Simulation summary

| compound | case | theory | remark | result |
|---|---|---|---|---|
| β-Si3N4(0001) with 6.0 NH2 and 6.0 NH per nm² | Si atom (in C2H6ClSi; bonded to 2 C and Cl, and to N of the surface) of the adsorbed product of the step N-H* + SiMe3Cl → N-SiMe2Cl* + CH4, coverage 0.67 per nm² | HSE06 ΔSCF on r2SCAN+rVV10 geometries | its lab check passed, but had no case like this; the product may have lower forms | core-level Si 2p3/2 binding energy (from the vacuum level of the adsorbate-free surface, calibrated to one measured line) 105.53 eV; core-level Si 2p3/2 binding-energy shift (relative to the substrate's own line) 0.85 eV |
| vacancy-compensated Ca-doped Pca2₁ HfO2, Ca on 3.12% of cation sites and vacancies on 1.56% of O sites | (111) film, biaxial strain ε = 0%, one quasi-random cation arrangement in a Hf31CaO63 cell | r2SCAN+rVV10 | - | mean Born effective charge of Ca 2.55 e; mean Born effective charge of Hf 5.17 e; mean Born effective charge of O -2.58 e |
| Pt single atom on freestanding graphene with a V_6 hole (one C6 ring removed) edged by 6 substitutional N atoms | at its final position after adsorption | r2SCAN+rVV10 | the spin state depends on the k-mesh | Hirshfeld moment of Pt 0.80 μB; net spin moment 1.04 μB |
| a-InGaZnO4 at a low density of 5.53 g/cm³ | In atom (bonded to 6 O at 2.12 to 2.23 Å), defect-free, melt-quenched sample 5 | HSE06 on r2SCAN geometries | such values missed their lab check, which had only other elements; a learned potential made the glass | quadrupole coupling C_Q of ¹¹⁵In 147 MHz |